Formula & Symmetry & Method & Remark & Heat of formation [eV atom⁻¹] \\
\hline
cubic Ag$_{3}$BiO$_{4}$ & P$\bar{4}$3n & MACE-MPA-0 (machine-learned potential) & - & -0.52 \\
hexagonal Mg$_{4}$IrPtIn$_{2}$ & P$\bar{6}$m2 & HSE06 hybrid DFT & doubtful: it includes the strain energy of another functional's geometry & -0.52 \\
trigonal Sn$_{3}$As$_{2}$S$_{6}$ & P$\bar{3}$ & r2SCAN+SOC & doubtful: it includes the strain energy of another functional's geometry & -0.27 \\
KBiS2 & P-3m1 & MS1 & doubtful: it includes the strain energy of another functional's geometry & -0.78 \\
trigonal TaNbMo$_{2}$P$_{4}$ & P3m1 & MACE-MPA-0 (machine-learned potential) & - & -0.79 \\
tetragonal K$_{4}$InCl$_{5}$ & I4/m & DFT-LDA & doubtful: it includes the strain energy of another functional's geometry & -1.85 \\
monoclinic Ru$_{2}$IrRhCo$_{5}$Pt & Cm & MACE-MPA-0 (machine-learned potential) & - & 0.09 \\
tetragonal Ag$_{3}$Hg$_{2}$In$_{3}$Se$_{8}$ & P$\bar{4}$ & PET-MAD-S 1.6 (machine-learned potential) & - & -0.46 \\